At the r2SCAN meta-GGA level, Mo5Si3 (I4/mcm) (W5Si3-type structure, in tension along [110], other stresses relaxed) (remark: not checked against measurements; approximate; only a few wavevectors were tested) shows a true stress at the first instability (an elastic one) of 25.5 GPa and an engineering tensile strain at the first instability of 11.4 %.
According to r2SCAN meta-GGA, hexagonal TiSi2 (P6222) (C40 structure, in tension along [0001], other stresses relaxed) (remark: not checked against measurements; approximate; only a few wavevectors were tested) has a true stress at the first instability (by a soft phonon) of 30.4 GPa and an engineering tensile strain at the first instability of 11.5 %.
At the r2SCAN meta-GGA level, cubic AlN (F-43m) (in tension along [100], other stresses relaxed) (remark: not checked against measurements; approximate; only a few wavevectors were tested) shows a true stress at the first instability (an elastic one) of 59.6 GPa and an engineering tensile strain at the first instability of 21.0 %.